Simulation summary

## Ti(CH3)Cl3* → Ti(CH2)Cl3* + H* on N/Ti-terminated TiN(100)
optB88-vdW//rev-vdW-DF2 results
remark: this method puts whole depositions too far uphill
reaction energy with each species adsorbed separately: 0.95 eV

## CH2OH* → CH2* + OH* over the Si-terminated (011) facet of RhSi (MnP-type structure, b < a < c)
optB88-vdW//rev-vdW-DF2 results
remark: not checked against measurements
reaction energy with each species adsorbed separately: -1.20 eV

## amorphous SiO2 after drying, with exposed, strained Si and a free OH coverage of 1.4 per nm², reaction SnCl4 → SnCl3* + Cl* (opening one of the surface's Si-O bonds), slab cell with a surface area of 1.45 nm²
HSE06-D3(BJ)//r2SCAN+rVV10 results
remark: not checked against measurements; one patch of a glass that a learned potential made; the slab has a lower form
adsorbed-product state energy with respect to the isolated reactants: -2.71 eV

## bare Si(100), with buckled dimers (p(2×2)), etch step CH3Cl(g) → CH3 (on 1 Si) + Cl (on 1 Si) (CH3Cl breaking its C-Cl bond), 1.18 nm² cell
HSE06-D3(BJ)//r2SCAN+rVV10 results
remark: not checked against measurements; its electronic state is in doubt
reaction energy from the separated reactants to the product, at the best site found: -3.40 eV